| Crystal | Space group | System | Functional | Remark | Result |
|---|---|---|---|---|---|
| SiH2Cl2 adsorbed on clean cubic TaN(100) (distorted) | - | coverage 0.65 per nm², reacted: split into SiH2Cl (on Ta) and Cl (on Ta), 1 Si-Cl bond opened | rev-vdW-DF2 | the same calculation in r2SCAN+rVV10 missed its lab check; the thin slab distorts; the surface is metastable, as it has a lower form; other products may be lower | energy change on reactive adsorption of the gas-phase molecule (negative if exothermic) -2.87 eV |
| a-InGaZnO4 | - | O atom (bonded to 1 In, 1 Ga and 1 Zn at 1.83 to 2.17 Å) (the higher in coupling of 2 such), no defects, quench #4 | r2SCAN | such values missed their lab check; a learned potential made the glass | ¹⁷O quadrupolar coupling constant C_Q 5.40 MHz; quadrupolar asymmetry 0.24 |
| iPrOH adsorbed on amorphous SiO2 with 4.1 Si-CH3 per nm² | - | molecular adsorption, coverage 0.69 nm⁻² | r²SCAN+rVV10 | one small patch, and a learned potential made the glass | net atoms-in-molecules (Bader) charge on the adsorbate 0.01 e; vacuum-level change caused by the adsorbate 0.04 eV |
| decomposition of adsorbed SiHCl to adsorbed SiCl and adsorbed H on the silicon-terminated (10-11) face of hexagonal MoSi2 | - | - | r²SCAN+rVV10//rev-vdW-DF2 | not checked against measurements | energy of reaction with all species adsorbed separately -0.57 eV |
| amorphous Ga2O3 | - | Ga atom (bonded to 6 O; to 5 O without the defect; 2.40 Å from the defect) at interstitial H (charge -1; as a hydroxyl; nearest metals Ga at 2.4 Å, Ga at 2.4 Å, Ga at 2.8 Å, Ga at 3.2 Å and Ga at 3.4 Å) | r2SCAN | not checked against measurements; a learned potential made the glass; metals trap two of the electrons, and in HSE06 such forms are almost never as stable as charge +1; includes a lasting rearrangement of the glass; without the cell's charged background, about 0.2 eV higher per unit of positive charge; with the core hole its sign may differ | initial-state ΔBE(Ga 1s) vs. the Ga mean in the defect-free film -0.45 eV; initial-state Ga 1s core-level shift (CLS) from the same atom's binding energy in the pristine structure -0.36 eV |
| (110)-oriented silicon with hydrogen surface termination outside the reaction site | - | band of the symmetric Si-Cl stretch of Cl bonded to Si (mixed with the Si-Si stretch of SiH bonded to two Cl and Si; one mode per cell) at the reacting site after the step SiH2Cl2(g) → SiHCl2* + H* (at two bonded surface atoms (bare Si and bare Si)), lateral cell size 1.3 nm² | r²SCAN+rVV10 | the product may have lower forms | wave number (harmonic) 528 cm^-1; harmonic band position after H → D exchange 513 cm^-1 |
| rhombohedral BaTiO3 | R3m | La on Ti's site | HSE06 | not checked against measurements | photoluminescence linewidth at 300 K for recombination of a conduction-band electron with the defect in charge state 0 0.70 eV |
| transition state for conversion of TiF4 and HI into TiF3I and HF by homogeneous vapor-phase protonolysis | - | on the singlet potential energy surface | ωB97X-D3(BJ) | - | magnitude of the imaginary wavenumber 741 cm^-1; Hirshfeld fragment charge (first reactant) -0.06 e |
| Zr-doped o-HfO2 (Pca2₁) at 25% of the cation sites, with the dopants layered in successive adjacent cation planes perpendicular to a | - | crossing pathway (O through the cation planes, via Pbcm), uniform ferroelectric switching in a Hf24Zr8O64 supercell at zero stress | r²SCAN+rVV10 | - | transition-state volume per cation 32.45 Å³; calculated band-gap energy (at the transition state) 4.74 eV |
| vapor-phase elimination of atomic H from GeH(NH2)2 to give Ge(NH2)2 | - | - | B2GP-PLYP-D3(BJ)//ωB97X-D3(BJ) | not checked against measurements | bond dissociation energy (BDE) at 0 K 1.11 eV |
| oxygen vacancy near the interface of silicon (111) with SiO2 | - | 5.1 Å deep in the a-SiO2 layer measured from interface 2, bonded to 2 Si | TASK | one site in one model; shallow levels aren't counted | charge state stable for all Fermi levels in the Si band gap 0.00 e |
| clean (0001) surface of ruthenium | - | reaction [C4H7O2]* + Ru(EtCp)2 → EtCp* + [C4H7O2]Ru(EtCp)* (Ru(EtCp)2 = bis(ethylcyclopentadienyl)ruthenium) at a full inhibitor layer of butanoic acid (bound by nPrCOOH → C4H7O2* + ½ H2; 6.3 per nm²), 1.57 nm² supercell, gas pressure 10 Pa | transition-state theory on r²SCAN+rVV10 | not checked against measurements; a structure isn't fully relaxed; a surface atom is drawn up, over an unknown barrier; from a constrained structure, not a true saddle; the final products' energy is unknown; with estimated vibrations | common logarithm of the net per-site reaction rate in s⁻¹ at 150 °C, competition from other reactions ignored -129.0; common logarithm of the net per-site reaction rate in s⁻¹ at 250 °C, competition from other reactions ignored -104.7; common logarithm of the net per-site reaction rate in s⁻¹ at 350 °C, competition from other reactions ignored -88.1 |
| neutral Cr atom interacting with a neutral Ta atom in vacuum | - | lowest state identified, atoms colliding head-on, vs. initial relative kinetic energy | scalar-relativistic MP2 | not checked against measurements | distance of closest approach r_0 at E = 300 eV 0.829 angstrom; distance of closest approach r_0 at E = 1000 eV 0.625 angstrom; distance of closest approach r_0 at E = 3000 eV 0.4517 angstrom |
| amorphous In-Zn mixed oxide with a molar In-to-Zn ratio of 1:2 | - | In atom (neighbours O at 2.13, 2.14 and 2.15 Å; nearest metal Zn at 2.84 Å; 4.09 Å from the defect) with the most spin in its sphere at an O vacancy holding one H (charge 0; as H on metal; the missing O was bonded to 4 Zn; nearest metals Zn at 1.7 Å, Zn at 1.8 Å, Zn at 2.3 Å, Zn at 3.2 Å and Zn at 3.4 Å) | HSE06 on r²SCAN geometries | not checked against measurements; a learned potential made the glass; this method's Ga and In couplings were 30 to 70% too small in two measured radicals; the isotropic part lacks core polarization; this form is never the stable one in HSE06 | A_iso(¹¹⁵In) 5795 MHz; principal hyperfine parameter A_ii of ¹¹⁵In (smallest in magnitude) 5698 MHz; ¹¹⁵In hyperfine coupling tensor principal component (intermediate in magnitude) 5706 MHz; largest-magnitude eigenvalue of the In-115 hyperfine matrix 5982 MHz |
| bare InP(110) surface | - | etch step *In + *PH2 + HCl(g) → *In-Cl + PH3(g) (HCl turning PH2 into PH3; once the site has reacted with 2 HCl), lateral cell area of 1.47 nm² | r²SCAN+rVV10 | not checked against measurements; the reference surface relaxed to a lower form | adsorption energy before reaction (negative if bound) -0.76 eV; ΔE (separated reactants → separated products) -0.26 eV; overall reaction energy at the most favorable site found, separated reactants to separated products -0.57 eV; energy of the adsorbed product state with respect to the separated reactants -0.39 eV |
| Ga-adatom-stabilized clean GaN(0001)-(2×2) surface | - | reaction NH3(g) → NH2* + H* (dissociative adsorption; NH2 goes to the Ga rest atom and H to the Ga adatom) at an adatom and the nearest rest atom (bare Ga and bare Ga), 1.05 nm² slab cell | r²SCAN+rVV10 | this method missed its lab check on barriers | forward reaction barrier from the adsorbed state 1.23 eV; relative energy of the transition state (zero = separated reactants) -0.62 eV; reverse activation energy 0.75 eV |
| neutral Co atom interacting with a neutral Zn atom in vacuum | - | lowest electronic state obtained, classical binary collision, repulsive part of the potential only, energy in the centre-of-mass frame | scalar-relativistic ωB97M-V | not checked against measurements | momentum-transport cross section for collisions at 100 eV 3.48 Å²; momentum-transport cross section for collisions at 300 eV 2.15 Å²; momentum-transport cross section for collisions at 1000 eV 1.12 Å²; momentum-transport cross section for collisions at 3000 eV 0.582 Å² |
| rutile modification of TiO2 | - | (101) film at +1% biaxial strain, space group P1, the ideal rutile cell's axes | PBEsol | not checked against measurements; its symmetry isn't settled | lattice parameter a 4.620 angstrom; unit-cell edge length b 4.639 angstrom; length of lattice vector c 2.934 angstrom; volume per formula unit 31.43 Å³; maximum lattice angle deviation from 90° 0.8 degrees |
| Ga dangling bond (backed by three As) with added F near the interface of Al2O3 on In0.5Ga0.5As(110) | - | 1.1 Å below interface 1 on the In0.5Ga0.5As side, top Al2O3/In0.5Ga0.5As(110) interface | HSE06 | one site in one model; the site was built around H, so may be tight; a lower structure may be missing; the passivant also bonds to other atoms; not checked against measurements | energy change upon passivation, with atoms supplied by or released as F2 molecules and the Fermi energy at the center of the In0.5Ga0.5As bandgap (negative when exothermic) -4.29 eV; passivation reaction energy (negative if exothermic) from HF, releasing 1/2 H2 (Fermi level at mid-gap of In0.5Ga0.5As) -1.38 eV |
| elementary step CH3C(CH3)CH3* → CH3CCH3* + CH3* on TiN(100) with mixed N/Ti termination | - | - | harmonic transition-state theory on RPBE//rev-vdW-DF2 | - | log10 k_f(200 °C) in s⁻¹ -8.6; log10 k_f(300 °C) in s⁻¹ -4.7; log10 k_f(400 °C) in s⁻¹ -2.0; log10 of the reverse rate constant in s⁻¹ at 300 °C, per site at unit coverages 6.8 |
| bare α-Al2O3(0001) slab | - | ordered monolayer of the carboxylic acid C13H10O2 (R-COOH → RCOO* + H*, R = biphenyl-4-yl, H* on a surface anion), surface density 5.11 molecules per nm², 2 in each cell | BEEF-vdW on rev-vdW-DF2 geometries | not checked against measurements | reaction energy per molecule relative to the uncoated surface and gas-phase molecules (negative = favorable) -2.26 eV |
| Mg-doped antipolar orthorhombic Pbca ZrO2 with 3.12% Mg on the cation sites and 1.56% charge-compensating O vacancies on the O sites | - | epitaxially strained to the (111) plane of the polar phase at -1% biaxial strain, in its own lowest-energy orientation, single Zr31MgO63 SQS | HSE06 on r²SCAN+rVV10 geometries | not checked against measurements | HOMO offset relative to the polar Pca2_1 film, with levels aligned at the anions -0.10 eV; CBO with respect to the polar Pca21 film, aligned at the anions -0.01 eV |
| gaseous SiH3(NiPr2) | - | name: (diisopropylamino)silane (DIPAS) | ωB97M-V//ωB97X-D3(BJ) | not checked against measurements | ionisation energy (vertical) 8.07 eV; adiabatic ionization potential 7.68 eV |
| Sn-doped m-Hf0.5Zr0.5O2 (space group P21/c), 6.25 cat.% Sn, with uncompensated O vacancies at 1.56% of O sites | - | fully relaxed Hf15Zr15Sn2O63 supercell, one special quasi-random structure | HSE06 | not checked against measurements | ε_r^S (static, mean) 18.8; average high-frequency dielectric constant ε_∞ 4.48; smallest principal component of the clamped static dielectric tensor 15.8; intermediate principal low-frequency dielectric constant at constant strain, ionic plus electronic 19.4; maximum principal static dielectric constant, strain-clamped 21.2 |
| 3C-silicon carbide | - | Ni_Si defect, defect density 1e20 cm-3, -1 charge state, 3 unpaired spins, electron-phonon scattering not included | PBEsol (partly with r²SCAN force constants) + T-matrix and Boltzmann transport | the same calculation in r2SCAN missed its lab check on dopants that give free carriers; the defect's scattering is probably a little low; leaves out scattering by the defect's spin or reorientation; from a small supercell, whose images affect the defect strongly | average phonon-defect scattering rate at 2 THz 0.18 ns⁻¹; average phonon-defect scattering rate at 3 THz 1.4 ns⁻¹; average phonon-defect scattering rate at 4 THz 9.4 ns⁻¹; average phonon-defect scattering rate at 6 THz 260 ns⁻¹; average phonon-defect scattering rate at 8 THz 90 ns⁻¹; average phonon-defect scattering rate at 12 THz 98 ns⁻¹ |
| dissociation of adsorbed CH2CC into adsorbed CHCC and an adsorbed H atom on Si-terminated PtSi(011) (axes b < a < c) | - | - | RPBE//rev-vdW-DF2 | not checked against measurements | energy of reaction with all species adsorbed separately 0.77 eV |
| amorphous Si40C44H60 (SiC:H, [H] = 42 at.%) | - | one H2O molecule, lowest-energy interstitial site of one cell, centre 2.52 Å from the nearest pristine host atom, shortest nonbonded contact H···H 1.72 Å, static configuration | r²SCAN+rVV10 | the glass is a bond-switching model | maximum guest harmonic frequency in the frozen-host approximation 3770 cm^-1; 2nd highest guest harmonic frequency in the frozen-host approximation 3670 cm^-1; ω_harm of the guest (3rd highest mode, fixed host) 1580 cm^-1; 4th highest harmonic vibrational wavenumber of the guest in the rigid glass 350 cm^-1; 5th highest harmonic vibrational wavenumber of the guest in the rigid glass 320 cm^-1; 6th highest harmonic vibrational wavenumber of the guest in the rigid glass 220 cm^-1 |
| SnCl2⁻ + C2H4⁺ ion-pair channel of gas-phase SnCl2(C2H4) under electron impact | - | - | ωB97M-V//ωB97X-D3(BJ) | not checked against measurements | thermodynamic threshold energy at 0 K 8.98 eV |
| HZO | Pc | H_i–Sc_Hf complex, polar orthorhombic phase, Hf and Zr in alternate (001) planes, charge -2, C1 symmetry, local vibrational mode: the 2nd highest of 3 | RPBE at r²SCAN's lattice | - | wave number within the harmonic approximation 1312 cm^-1 |
| aqueous cleavage of the Si-O bond of SiF2-O in the ring SiF2O(SiH2O)3 (a cluster model of SiO2) by HF2⁻ | - | with 3 extra explicit water molecules and 1 M etchant, via an associative route | ωB97M-V/SMD//B3LYP-D4 | this method missed its lab check; the change with temperature is unreliable | ΔG‡(80 °C, largest rise from reactants or any earlier minimum) 32.7 kJ/mol; base-10 logarithm of the per-bond Eyring rate in s⁻¹ at 80 °C and an etchant concentration of 1 mol L⁻¹ 8.0 |
| gaseous PdBr⁻ | - | singlet, anion of: palladium monobromide | ωB97X-D3(BJ) | - | Hirshfeld atomic charge of Pd -0.24 e; Hirshfeld atomic charge of Br -0.76 e |
| organosilicate glass (SiCOH) with two methyl groups to three Si (modelled as Si27C18O45H54) | - | reaction Si-O + H2O → Si-OH + H-O of one molecule with one Si-O bond, at one 1.62 Å bond picked as typical, with the attacked Si bonded to 3 O and 1 C, and the leaving O to 2 Si at an angle of 150° to the bond | r²SCAN+rVV10 | barely checked against measurements; the glass is a bond-switching model; probably about 0.2 eV too low, to judge by coupled cluster on molecules | saddle-point energy (isolated molecule + pristine glass taken as zero) 1.46 eV; activation energy relative to the molecule's lowest-energy state next to the bond 1.81 eV |